DFT results

Calculations on a free-standing 0.78 nm thick (111) film of RuAl (Pm-3m) (9 atomic layers, both faces Al-terminated, with 6.5 F atoms/nm² adsorbed in an ordered layer on the top face, 300 K, current along [1-21]) with RPBE on rescaled r2SCAN geometries (remark: not checked against measurements) yield a ballistic electrical conductance per unit width with a rigid -0.2 eV shift of the Fermi level of 7.15 G₀/nm, a ballistic electrical conductance per unit width with a rigid -0.1 eV shift of the Fermi level of 6.13 G₀/nm, a ballistic electrical conductance per unit width with a rigid +0.1 eV shift of the Fermi level of 5.95 G₀/nm and a ballistic electrical conductance per unit width with a rigid +0.2 eV shift of the Fermi level of 5.94 G₀/nm. With PBEsol on rescaled r2SCAN geometries, we obtain for a free-standing 1.81 nm thick (110) film of MoSi2 (I4/mmm) (8 atomic layers, with 5.6 F atoms/nm² adsorbed in an ordered layer on the top face, 300 K, current along [1-10]) (remark: not checked against measurements) a ballistic electrical conductance per unit transverse length of 6.22 G₀/nm, a specific ballistic conductance Gb/A of 0.267 ×10¹⁵ S/m², a bulk-normalized ballistic conductance per area of 2.19, a conductivity relative to bulk at the same constant relaxation time of 1.32 and a ballistic conductance ratio G/G_clean (same crystallographic direction) of 0.813. Calculations on a freestanding (010) thin film (t = 0.18 nm) of Si1 Ti1 (Pnma) (1-atomic-layer slab, [001] transport direction, 300 K) with r2SCAN meta-GGA (remark: not checked against measurements; partly reconstructed from the ideal cut; magnetic here, unlike the bulk, perhaps spuriously; functionals differ widely on its moments) yield a ballistic electrical conductance per unit width with a rigid -0.2 eV shift of the Fermi level of 1.04 G₀/nm, a ballistic electrical conductance per unit width with a rigid -0.1 eV shift of the Fermi level of 0.510 G₀/nm, a ballistic electrical conductance per unit width with a rigid +0.1 eV shift of the Fermi level of 0.783 G₀/nm and a ballistic electrical conductance per unit width with a rigid +0.2 eV shift of the Fermi level of 1.41 G₀/nm. With r2SCAN meta-GGA, we obtain for a freestanding (100) thin film (t = 0.77 nm) of Ni1 Si1 (Pnma) (12 atomic layers, Si termination top and bottom, bulk-truncated d12(Si–Ni) = 0.87 Å, ordered O adatoms (5.4 nm⁻²) on the top face only, 300 K, I ∥ [001]) (remark: not checked against measurements) a ballistic electrical conductance per unit width with a rigid -0.2 eV shift of the Fermi level of 2.83 G₀/nm, a ballistic electrical conductance per unit width with a rigid -0.1 eV shift of the Fermi level of 3.39 G₀/nm, a ballistic electrical conductance per unit width with a rigid +0.1 eV shift of the Fermi level of 3.04 G₀/nm and a ballistic electrical conductance per unit width with a rigid +0.2 eV shift of the Fermi level of 3.08 G₀/nm. With RPBE on rescaled r2SCAN geometries, we obtain for a free-standing 0.54 nm thick (100) film of Cu (Fm-3m) (3 atomic layers, 300 K, current along [001]) (remark: not checked against measurements) a ballistic electrical conductance per unit width with a rigid -0.2 eV shift of the Fermi level of 8.03 G₀/nm, a ballistic electrical conductance per unit width with a rigid -0.1 eV shift of the Fermi level of 7.98 G₀/nm, a ballistic electrical conductance per unit width with a rigid +0.1 eV shift of the Fermi level of 8.34 G₀/nm and a ballistic electrical conductance per unit width with a rigid +0.2 eV shift of the Fermi level of 8.37 G₀/nm. Calculations on a freestanding (10-10) thin film (t = 1.17 nm) of Ru (P63/mmc) (10-atomic-layer film at 300 K, current flow parallel to [0001], two Ru-terminated surfaces with a first interlayer distance of 0.78 Å as cleaved, 8.7 N adatoms per nm² in an ordered array on the upper one) with RPBE on rescaled r2SCAN geometries (remark: not checked against measurements; functionals differ widely on its moments) yield a ballistic electrical conductance per unit transverse length of 13.3 G₀/nm, a specific ballistic conductance Gb/A of 0.872 ×10¹⁵ S/m², a bulk-normalized ballistic conductance per area of 0.529, a conductivity relative to bulk at the same constant relaxation time of 0.258, a percentage of ballistic conductance carried by majority-spin electrons of 53 % and a ballistic conductance ratio G/G_clean (same crystallographic direction) of 0.798. Calculations on a freestanding (100) thin film (t = 1.17 nm) of Nb1 P1 (I41md) (7-monolayer film, J ∥ [001], 300 K) with RPBE on rescaled r2SCAN geometries (remark: not checked against measurements; functionals differ widely on its moments) yield a ballistic electrical conductance per unit transverse length of 1.72 G₀/nm, a specific ballistic conductance Gb/A of 0.113 ×10¹⁵ S/m², a bulk-normalized ballistic conductance per area of 4.29, a conductivity relative to bulk at the same constant relaxation time of 2.13 and a percentage of ballistic conductance carried by majority-spin electrons of 64 %. Calculations on a freestanding (110) thin film (t = 3.06 nm) of Au (Fm-3m) (21-monolayer film, J ∥ [1-10], 300 K) with PBEsol + non-self-consistent spin-orbit coupling on rescaled r2SCAN geometries (remark: not checked against measurements) yield a ballistic electrical conductance per unit transverse length of 35.7 G₀/nm, a specific ballistic conductance Gb/A of 0.912 ×10¹⁵ S/m², a bulk-normalized ballistic conductance per area of 0.995 and a conductivity relative to bulk at the same constant relaxation time of 0.919. Calculations on a freestanding (110) thin film (t = 0.68 nm) of Ir (Fm-3m) (5 layers of atoms, upper face decorated with ordered hydrogen adatoms (9.5 nm⁻²), J ∥ [1-10], T = 300 K) with PBEsol + non-self-consistent spin-orbit coupling on rescaled r2SCAN geometries (remark: not checked against measurements; functionals differ widely on its moments) yield a ballistic electrical conductance per unit width with a rigid -0.2 eV shift of the Fermi level of 10.8 G₀/nm, a ballistic electrical conductance per unit width with a rigid -0.1 eV shift of the Fermi level of 12.0 G₀/nm, a ballistic electrical conductance per unit width with a rigid +0.1 eV shift of the Fermi level of 12.7 G₀/nm and a ballistic electrical conductance per unit width with a rigid +0.2 eV shift of the Fermi level of 12.9 G₀/nm. Calculations on a freestanding (100) thin film (t = 3 nm) of Mo (Im-3m) (19-monolayer film, J ∥ [001], 300 K) with PBEsol + non-self-consistent spin-orbit coupling on rescaled r2SCAN geometries (remark: not checked against measurements) yield a ballistic electrical conductance per unit transverse length of 29.1 G₀/nm, a specific ballistic conductance Gb/A of 0.757 ×10¹⁵ S/m², a bulk-normalized ballistic conductance per area of 0.585 and a conductivity relative to bulk at the same constant relaxation time of 0.383. With PBEsol + non-self-consistent spin-orbit coupling on rescaled r2SCAN geometries, we obtain for a freestanding (100) thin film (t = 0.68 nm) of Al1 Mo3 (Pm-3n) (5 atomic layers thick, Al/Mo-terminated on both sides, at 300 K, current parallel to the better-conducting in-plane <100> axis) (remark: not checked against measurements; functionals differ widely on its moments) a ballistic electrical conductance per unit transverse length of 7.22 G₀/nm, a specific ballistic conductance Gb/A of 0.827 ×10¹⁵ S/m², a bulk-normalized ballistic conductance per area of 1.49 and a conductivity relative to bulk at the same constant relaxation time of 1.53. Calculations on a freestanding (0001) thin film (t = 1.75 nm) of Mo1 P1 (P-6m2) (11 atomic layers thick, Mo-terminated top and bottom, top side covered with 5.5 ordered H adatoms per nm², current in the [11-20] direction at 300 K) with PBEsol + non-self-consistent spin-orbit coupling on rescaled r2SCAN geometries (remark: not checked against measurements) yield a ballistic electrical conductance per unit width with a rigid -0.2 eV shift of the Fermi level of 12.8 G₀/nm, a ballistic electrical conductance per unit width with a rigid -0.1 eV shift of the Fermi level of 11.9 G₀/nm, a ballistic electrical conductance per unit width with a rigid +0.1 eV shift of the Fermi level of 11.5 G₀/nm and a ballistic electrical conductance per unit width with a rigid +0.2 eV shift of the Fermi level of 11.8 G₀/nm. Calculations on a freestanding (110) thin film (t = 0.62 nm) of Co1 Si1 (P213) ([1-10] transport at 300 K, slab of 12 atomic layers with two silicon-terminated surfaces, each cleaved 0.58 Å above the subsurface Co/Si layer) with r2SCAN meta-GGA (remark: not checked against measurements; magnetic here, unlike the bulk, perhaps spuriously; functionals differ widely on its moments) yield a ballistic electrical conductance per unit width with a rigid -0.2 eV shift of the Fermi level of 1.90 G₀/nm, a ballistic electrical conductance per unit width with a rigid -0.1 eV shift of the Fermi level of 1.49 G₀/nm, a ballistic electrical conductance per unit width with a rigid +0.1 eV shift of the Fermi level of 1.22 G₀/nm and a ballistic electrical conductance per unit width with a rigid +0.2 eV shift of the Fermi level of 1.85 G₀/nm. With PBEsol on rescaled r2SCAN geometries, we obtain for a free-standing 0.56 nm thick (111) film of PtAl (P213) (8 atomic layers, unlike faces with the top one Pt-terminated and cut 0.87 Å above the next Al layer, 300 K, current along [1-21]) (remark: not checked against measurements) a ballistic electrical conductance per unit transverse length of 3.26 G₀/nm, a specific ballistic conductance Gb/A of 0.449 ×10¹⁵ S/m², a bulk-normalized ballistic conductance per area of 2.17 and a conductivity relative to bulk at the same constant relaxation time of 1.67. With PBEsol on rescaled r2SCAN geometries, we obtain for a free-standing 3.11 nm thick (110) film of CuAl2 (I4/mcm) (29 atomic layers, both faces Al-terminated and cut 1.35 Å above the next Al layer, 300 K, current along [001]) (remark: not checked against measurements) a ballistic electrical conductance per unit width with a rigid -0.2 eV shift of the Fermi level of 33.8 G₀/nm, a ballistic electrical conductance per unit width with a rigid -0.1 eV shift of the Fermi level of 36.9 G₀/nm, a ballistic electrical conductance per unit width with a rigid +0.1 eV shift of the Fermi level of 36.4 G₀/nm and a ballistic electrical conductance per unit width with a rigid +0.2 eV shift of the Fermi level of 34.9 G₀/nm. Calculations on a freestanding (111) thin film (t = 0.24 nm) of Al3 Sc1 (Pm-3m) (1-atomic-layer slab, [1-21] transport direction, 300 K) with r2SCAN meta-GGA (remark: not checked against measurements) yield a ballistic electrical conductance per unit width with a rigid -0.2 eV shift of the Fermi level of 3.54 G₀/nm, a ballistic electrical conductance per unit width with a rigid -0.1 eV shift of the Fermi level of 2.99 G₀/nm, a ballistic electrical conductance per unit width with a rigid +0.1 eV shift of the Fermi level of 1.68 G₀/nm and a ballistic electrical conductance per unit width with a rigid +0.2 eV shift of the Fermi level of 1.55 G₀/nm. Calculations on a freestanding (0001) thin film (t = 1.78 nm) of Co (P63/mmc) (9-monolayer film, J ∥ [11-20], 300 K) with RPBE on rescaled PBEsol geometries (remark: not checked against measurements) yield a ballistic electrical conductance per unit width with a rigid -0.2 eV shift of the Fermi level of 24.8 G₀/nm, a ballistic electrical conductance per unit width with a rigid -0.1 eV shift of the Fermi level of 25.6 G₀/nm, a ballistic electrical conductance per unit width with a rigid +0.1 eV shift of the Fermi level of 26.5 G₀/nm and a ballistic electrical conductance per unit width with a rigid +0.2 eV shift of the Fermi level of 27.7 G₀/nm. Calculations on a freestanding (10-10) thin film (t = 1.19 nm) of Os (P63/mmc) (10 atomic planes, top and bottom Os-terminated and truncated 0.79 Å above the next plane, [0001] transport at 300 K) with PBEsol on rescaled r2SCAN geometries (remark: not checked against measurements; functionals differ widely on its moments) yield a ballistic electrical conductance per unit transverse length of 15.9 G₀/nm, a specific ballistic conductance Gb/A of 1.04 ×10¹⁵ S/m², a bulk-normalized ballistic conductance per area of 0.720 and a conductivity relative to bulk at the same constant relaxation time of 0.420. Calculations on a freestanding (100) thin film (t = 0.71 nm) of Co1 Si2 (Fm-3m) (5 atomic layers thick, Si-terminated top and bottom, top side covered with 7.1 ordered Cl adatoms per nm², current in the [011] direction at 300 K) with RPBE on rescaled r2SCAN geometries (remark: not checked against measurements) yield a ballistic electrical conductance per unit transverse length of 7.04 G₀/nm, a specific ballistic conductance Gb/A of 0.760 ×10¹⁵ S/m², a bulk-normalized ballistic conductance per area of 0.970, a conductivity relative to bulk at the same constant relaxation time of 0.808 and a ballistic conductance ratio G/G_clean (same crystallographic direction) of 1.14. Calculations on a free-standing 1.1 nm thick (111) film of Rh (Fm-3m) (5 atomic layers, with 8 N atoms/nm² adsorbed in an ordered layer on the top face, 300 K, current along [10-1]) with r2SCAN meta-GGA (remark: not checked against measurements; magnetic here, unlike the bulk, perhaps spuriously; functionals differ widely on its moments; the adsorbed layer is unstable against desorbing as molecules) yield a ballistic electrical conductance per unit width with a rigid -0.2 eV shift of the Fermi level of 21.7 G₀/nm, a ballistic electrical conductance per unit width with a rigid -0.1 eV shift of the Fermi level of 21.8 G₀/nm, a ballistic electrical conductance per unit width with a rigid +0.1 eV shift of the Fermi level of 20.7 G₀/nm and a ballistic electrical conductance per unit width with a rigid +0.2 eV shift of the Fermi level of 20.3 G₀/nm. With RPBE on rescaled r2SCAN geometries, we obtain for a freestanding (110) thin film (t = 0.68 nm) of Si2 W1 (I4/mmm) (3 layers of atoms, upper face decorated with ordered nitrogen adatoms (5.6 nm⁻²), J ∥ [1-1-1], T = 300 K) (remark: not checked against measurements) a ballistic electrical conductance per unit transverse length of 6.29 G₀/nm, a specific ballistic conductance Gb/A of 0.707 ×10¹⁵ S/m², a bulk-normalized ballistic conductance per area of 4.44, a conductivity relative to bulk at the same constant relaxation time of 2.06 and a ballistic conductance ratio G/G_clean (same crystallographic direction) of 0.860. With RPBE on rescaled r2SCAN geometries, we obtain for a free-standing 1.18 nm thick (001) film of NbAs (I41md) (8 atomic layers, unlike faces with the top one Nb-terminated, with 8.3 Cl atoms/nm² adsorbed in an ordered layer on the top face, 300 K, current along the less conductive in-plane <100> axis) (remark: not checked against measurements) a ballistic electrical conductance per unit width with a rigid -0.2 eV shift of the Fermi level of 4.83 G₀/nm, a ballistic electrical conductance per unit width with a rigid -0.1 eV shift of the Fermi level of 3.98 G₀/nm, a ballistic electrical conductance per unit width with a rigid +0.1 eV shift of the Fermi level of 2.86 G₀/nm and a ballistic electrical conductance per unit width with a rigid +0.2 eV shift of the Fermi level of 1.52 G₀/nm. Calculations on a freestanding (110) thin film (t = 0.64 nm) of Al1 Ir1 (Pm-3m) (3 layers of atoms, upper face decorated with ordered oxygen adatoms (7.9 nm⁻²), J ∥ [001], T = 300 K) with RPBE on rescaled r2SCAN geometries (remark: not checked against measurements) yield a ballistic electrical conductance per unit transverse length of 7.21 G₀/nm, a specific ballistic conductance Gb/A of 0.869 ×10¹⁵ S/m², a bulk-normalized ballistic conductance per area of 2.52, a conductivity relative to bulk at the same constant relaxation time of 2.06 and a ballistic conductance ratio G/G_clean (same crystallographic direction) of 0.834. With PBEsol + non-self-consistent spin-orbit coupling on rescaled r2SCAN geometries, we obtain for a freestanding (0001) thin film (t = 1.85 nm) of C1 W1 (P-6m2) (13-atomic-layer slab, W termination on both surfaces, 300 K, current ∥ [1-100]) (remark: not checked against measurements) a ballistic electrical conductance per unit transverse length of 8.86 G₀/nm, a specific ballistic conductance Gb/A of 0.374 ×10¹⁵ S/m², a bulk-normalized ballistic conductance per area of 1.26 and a conductivity relative to bulk at the same constant relaxation time of 1.25.